AlInBSb3 (Imm2), Sb(Al)× center, 30-atom supercell by DFT-PBEsol → density of states within about 0.4 eV of the Fermi energy 0.249 states/eV per atom
CoLaGeN (P4/nmm) by DFT-HSE06 (remark: doubtful: it includes the strain energy of another functional's geometry) → formation energy -0.71 eV per atom
In5PAs2Sb2 (Imm2) by DFT-r2SCAN → cell parameter a 4.417 Å, lattice constant b 22.06 Å, lattice parameter c 6.245 Å
Cd3Mg2S2Se3 (Cm), (010) slab, 6.3 Å thick film by MS-B86bl (remark: doubtful: it includes the strain energy of another functional's geometry) → surface energy γ 0.35 J m⁻²
Cu8AgNiPt2 (P2/m), C(i)× center, 24-atom supercell by DFT-HSE06 → density of states within about 0.4 eV of the Fermi energy 0.179 states/eV per atom
Y2I2Cl (C2/m) by HSE06+D3(BJ) → calculated largest energy gap near the Fermi level 0.972 eV, calculated gap between the highest occupied and lowest unoccupied levels 0.972 eV
AgFe2S3 (P21/c), (010) slab, 9.2 Å thick film by DFT-r2SCAN (remark: doubtful) → work function Φ 5.42 eV
PtSeTe (P-3m1), isolated sheet, N = 2 layers by DFT-r2SCAN (remark: doubtful) → work function Φ 5.18 eV